GGA-PBEsol gives monoclinic Pt₂AgNiSi₄ (#6) an average DOS within approximately ±0.2 eV of the Fermi level of 0.364 states/eV per atom.
r2SCAN meta-GGA predicts that GaAlPSb (Pmm2) has an effective mass of electrons of 0.16 mₑ.
r2SCAN meta-GGA gives tetragonal ordered Cd₀.₅Zn₀.₅S (#115) an average volume per atom of 22.3 Å³/atom.
GGA-PBE gives tetragonal ordered Ge₀.₅Si₀.₅O₂ (#82) (+2.4% biaxial strain parallel to (110)) (remark: doubtful) a hole conductivity effective mass (directional harmonic mean) of 4.325 mₑ.
GGA-PBE predicts that tetragonal ordered In₀.₈Al₀.₂Sb (#82) has a formation energy of -0.13 eV per atom.
LAK predicts that trigonal ZrTaNb₂N₄ (#156) (-1.2% biaxial strain parallel to (0001)) has an average DOS within approximately ±0.2 eV of the Fermi level of 0.211 states/eV per atom.
GGA-PBEsol predicts that hexagonal InScO₃ (#194) (in the InGaO₃ lattice) has a mean NN distance of 2.011 Å and a ⟨d⟩ from the Sc site to its 5 NNs of 1.963 Å.
r2SCAN+rVV10 gives rhombohedral GaInNAs (#160) (under an applied pressure of 4 GPa) an average DOS within approximately ±0.2 eV of the Fermi level of 0.201 states/eV per atom.